DFT results

(101) surface of α-cristobalite SiO2 with 4.9 Q³ silanols/nm², band of the Hf-O stretch of OH bonded to Hf (the highest in wavenumber of 3 such; one mode per cell) at the reacting site after the step O-HfCl(OH)2* + H2O → O-Hf(OH)3* + HCl (earlier: HfCl4 binds at O-H and loses Cl as HCl, then H2O replaces the grafted group's Cl with OH, releasing HCl (twice)), cell area 1.6 nm² by GGA-PBEsol (remark: not checked against measurements; the product may have lower forms; less sure, as it couples to atoms that were held; rough, from few k-points) → IR intensity per cell summed over both in-plane directions 41 km/mol
Mo(110) (clean), band of the Pt-C stretch of CH3 bonded to Pt (mixed with the Pt-C stretch of CH3 bonded to two Mo and Pt; one mode per cell) at the reacting site after the step Pt(MeCp)Me3 → Pt(MeCp)Me2* + Me*, cell area 1.1 nm² by rev-vdW-DF2 (remark: not checked against measurements; other bonds also changed, which the equation doesn't show; the product may have lower forms) → out-of-plane IR intensity per cell 1.4 km/mol